Calculated properties

DFT-r2SCAN run on Fe56Co24B20 metallic glass (at.%) (remark: a learned potential made the glass; this method failed its lab check) finished: lattice thermal conductivity at 300 K = 0.96 W/m·K
DFT-r2SCAN run on W58Co5B37 metallic glass (at.%) (remark: a learned potential made the glass; this method failed its lab check) finished: lattice thermal conductivity at 300 K = 0.52 W/m·K
DFT-r2SCAN run on a-Ni83N17 (at.%) (remark: a learned potential made the glass; some cells are partly ordered; this method failed its lab check) finished: lattice thermal conductivity at 300 K = 0.78 W/m·K
DFT-r2SCAN run on Co63Fe26B11 metallic glass (at.%) (remark: a learned potential made the glass; this method failed its lab check) finished: lattice thermal conductivity at 300 K = 0.97 W/m·K
DFT-r2SCAN run on Fe56Co20Si8B16 metallic glass (at.%) (remark: a learned potential made the glass; this method failed its lab check) finished: lattice thermal conductivity at 300 K = 0.87 W/m·K
DFT-r2SCAN run on Zr73Co27 metallic glass (at.%) (remark: a learned potential made the glass; this method failed its lab check) finished: lattice thermal conductivity at 300 K = 0.61 W/m·K
DFT-r2SCAN run on amorphous Fe65P21Zr8Ga6 (remark: a learned potential made the glass; this method failed its lab check) finished: lattice thermal conductivity at 300 K = 0.72 W/m·K
DFT-r2SCAN run on a-Co57B34P9 (at.%) (remark: a learned potential made the glass; this method failed its lab check) finished: lattice thermal conductivity at 300 K = 0.82 W/m·K